{"compound": "RbKMnF6", "space_group": "F-43m", "system": "(110) surface plane, 11.8 Å thick film", "method": "DFT-PBEsol", "electron affinity (EA) [eV]": 4.76}